crystal  space group  case  method  remark  result
HfZrO4  P-1  interstitial W, an ordered alloy  DFT-HSE06  a lower state may be missing; this method missed its lab check on levels  emission FWHM at 300 K for electron capture in charge state +4 0.64 eV
h-boron nitride  -  point defect Mn(i)  DFT-HSE06  a lower state may be missing; this method missed its lab check on levels  emission FWHM at 300 K for electron capture in charge state +2 0.53 eV